DFT results

With PBEsol, we obtain for IrBiSe (space group P213) (-0.8% uniaxial strain along [111]) a computed minimum direct energy gap of 0.971 eV.